Calculated properties

crystal, symmetry, method, mean E_vac for a set of vacancies [eV]
TbCoGa4Ge, P4/mmm, DFT-r2SCAN, 0.48
NdMg2Ga4, Immm, DFT-r2SCAN, 1.45
Fe5Ni3, Cmmm, DFT-r2SCAN, 1.56
FeBe3, Pm-3m, DFT-r2SCAN, 1.88
CaLuIr4, F-43m, DFT-r2SCAN, 1.78
NpAl3, Pm-3m, DFT-r2SCAN, 1.76
LaPtAl, Pnma, DFT-r2SCAN, 1.36
Fe3Ni2, I4/mmm, DFT-r2SCAN, 1.86